DFT results

compound, space group, case, theory, remark, result
Cr1 W1 Zr10, P-1, +1.6% isotropic strain within the (001) plane, GGA-PBEsol, -, density of states within about 0.4 eV of the Fermi energy 1.380 states/eV per atom; strain energy E_s 5.099 meV per atom; mean biaxial stress (tension positive) 2.356 GPa
Hf2ZrV3N6, P-62m, -, MS-B86bl, -, density of states within about 0.4 eV of the Fermi energy 0.499 states/eV per atom
B6 Co21 Mn2, Fm-3m, -0.75% isotropic strain within the (001) plane, r²SCAN, -, density of states within about 0.4 eV of the Fermi energy 0.919 states/eV per atom; degree of spin polarisation around E_F -53.27 %; largest atomic spin magnetic moment 3.520 μB
Hf2 Ni4 Si4 Zr1, Immm, +2% uniaxial deformation along [001], vdW-DF3-opt2, -, density of states within about 0.4 eV of the Fermi energy 0.396 states/eV per atom
Nb1 O8 Ru3, C2/m, under 5 GPa, r²SCAN, -, density of states within about 0.4 eV of the Fermi energy 0.636 states/eV per atom
Ge6 Pb1 Si5, P3m1, -, BEEF-vdW, -, density of states within about 0.4 eV of the Fermi energy 0.173 states/eV per atom
Bi1 Cl1 Nd1 O4 Sb1, I4/mmm, -, PBEsol+SOC, -, density of states within about 0.4 eV of the Fermi energy 0.622 states/eV per atom; largest atomic spin magnetic moment 2.732 μB; largest single-atom μ_orb (magnitude) 1.843 μB
Co4 Nb8 Sb3 Sn1, Cm, -2.4% isotropic strain within the (100) plane, HSE, doubtful: the cell's symmetry or starting geometry may have kept it from a lower structure, density of states within about 0.4 eV of the Fermi energy 0.514 states/eV per atom; strain energy E_s 34.32 meV per atom; mean biaxial stress (tension positive) -2.844 GPa
Pb1 Pt3 Sb1 Zn1, P1, -, HSE, -, density of states within about 0.4 eV of the Fermi energy 0.296 states/eV per atom
Co1 In2, Fddd, +1.5% uniaxial deformation along [001], r2SCAN+SOC, "doubtful: the average over energy may be far from the value at the Fermi level itself, and can even change the other way", density of states within about 0.4 eV of the Fermi energy 0.868 states/eV per atom
C2 Hf3 In2 Zr1, P-3m1, "17% unlike-species pairs, P-3m1 ordering", r²SCAN, -, density of states within about 0.4 eV of the Fermi energy 0.275 states/eV per atom; ΔE vs. P3m1 order 0.006 meV per atom
Ge5 Pb1 Se8, C2/m, -, HSE, -, density of states within about 0.4 eV of the Fermi energy 0.394 states/eV per atom
As1 Pd2, Cmc2_1, "ε_biax = -3.6% in the (001) plane, all other strains zero", AM05, -, density of states within about 0.4 eV of the Fermi energy 0.344 states/eV per atom
Ga2 Mn2 Si1, P-3m1, without spin polarization, LDA, -, density of states within about 0.4 eV of the Fermi energy 1.267 states/eV per atom
Hf2NbSnS8, P2/m, +2% uniaxial strain along [001], HISS+SOC, -, density of states within about 0.4 eV of the Fermi energy 0.173 states/eV per atom
Cd1 Cu2 Pt4 Sc8 Zn1, P2/m, -0.8% isotropic strain within the (001) plane, r²SCAN, -, density of states within about 0.4 eV of the Fermi energy 0.578 states/eV per atom; strain energy E_s 1.381 meV per atom; mean biaxial stress (tension positive) -1.575 GPa
Pd3Sn7, Im-3m, -, TM, doubtful, density of states within about 0.4 eV of the Fermi energy 0.521 states/eV per atom
V8CrMo3, C2/m, -, HSEsol, -, density of states within about 0.4 eV of the Fermi energy 0.862 states/eV per atom
Se8 Ta1 W3, Imm2, -, GFN1-xTB (tight binding), -, density of states within about 0.4 eV of the Fermi energy 0.349 states/eV per atom
As1 F1 Nb1 O7 Ta1, Amm2, -, AM05, -, density of states within about 0.4 eV of the Fermi energy 0.166 states/eV per atom
Ga2 Mn7 O6, C2/m, -, HSE, -, density of states within about 0.4 eV of the Fermi energy 0.194 states/eV per atom; degree of spin polarisation around E_F 46.28 %; largest atomic spin magnetic moment 4.130 μB
Cd5 Fe1 Zr6, Immm, under 4 GPa, HSE, -, density of states within about 0.4 eV of the Fermi energy 0.389 states/eV per atom
Hg3 P8 Zn1, C2/m, -0.75% isotropic strain within the (100) plane, rVV10, -, density of states within about 0.4 eV of the Fermi energy 0.182 states/eV per atom; strain energy E_s 0.687 meV per atom; mean biaxial stress (tension positive) -0.640 GPa
Sb3Se4, P63/m, -, r2SCAN+SOC, -, density of states within about 0.4 eV of the Fermi energy 0.422 states/eV per atom
Ag1 Al5 Ba1 Ni1, C2/m, -, optPBE-vdW, -, density of states within about 0.4 eV of the Fermi energy 0.327 states/eV per atom
NbW3Se8, Pmm2, -, HSE06+D3(BJ), -, density of states within about 0.4 eV of the Fermi energy 0.183 states/eV per atom
PtCoNi2Si8, R-3m, at 6 GPa, HSE, -, density of states within about 0.4 eV of the Fermi energy 0.127 states/eV per atom
Bi4 In1 Se7, P-3m1, -, vdW-DF3-opt1, -, density of states within about 0.4 eV of the Fermi energy 0.242 states/eV per atom
Ag3Rh3Ir6Al4, Cm, on the lattice of Ag3Rh3Co6Al4, HSE, -, density of states within about 0.4 eV of the Fermi energy 0.517 states/eV per atom
Nb2AlW12, I4/m, +4.5% shear strain between [110] and [001], r2SCAN+SOC, -, density of states within about 0.4 eV of the Fermi energy 0.504 states/eV per atom
Cd1 Mo1 Pt2, P4/mmm, cell parameters taken from CrPt2Cd, GGA-PBEsol, -, density of states within about 0.4 eV of the Fermi energy 0.546 states/eV per atom
Mo3 S8 V1, P-6m2, -1.5% isotropic strain within the (0001) plane, GGA-PBEsol, -, density of states within about 0.4 eV of the Fermi energy 0.202 states/eV per atom; degree of spin polarisation around E_F -5.97 %; largest atomic spin magnetic moment 0.452 μB